Q: What does LAK on r²SCAN geometries give for an In atom (neighbours O at 2.03, 2.10, 2.11 and 2.17 Å; nearest metal Zn at 2.95 Å; 2.18 Å from the defect) at an O vacancy (charge +1; the missing O was bonded to 3 In; nearest metals In at 2.2 Å, In at 2.3 Å, In at 3.0 Å, Zn at 3.2 Å and In at 3.7 Å) in low-density amorphous structure of InGaZnO4 at 4.75 grams per cubic centimetre (remark: a learned potential made the glass; this form is never the stable one in HSE06)?
A: The Ns↑ − Ns↓ in the atom's PAW sphere is 0.051 electrons, the p-orbital spin population in the atom's PAW sphere is 0.031 electrons and the local d spin magnetization in the PAW sphere is 0.005 electrons.